First-principles data

Crystal & Space group & System & Functional & Remark & Indium-115 quadrupole coupling constant eQV_zz/h [MHz] & N↑ − N↓ in the atom's Voronoi cell [electrons] \\
\hline
GaInO$_{4}$Zn & P2/m, no. 10 & vacancy-Al pair (v$_{Zn}$–Al$_{Zn}$), Ga and Zn ordered in rows, charge 0, spin 1/2, about C1 symmetry, nucleus: In with 6 O at 2.10 to 2.28 Å, 4.62 Å from the atom with the most spin & r2SCAN on HSE06 geometries & this charge is never the stable one & 209 & 0.000 \\
bixbyite In2O3 & Ia-3 & Co on In's site, charge +1, spin 1/2, on the In site with 6 O at a mean 2.18 Å, about S6 symmetry, nucleus: In with 6 O at 2.12 to 2.27 Å, 3.3 Å from the atom with the most spin, mean of 6 alike & r2SCAN on HSE06 geometries & - & 147 & 0.001 \\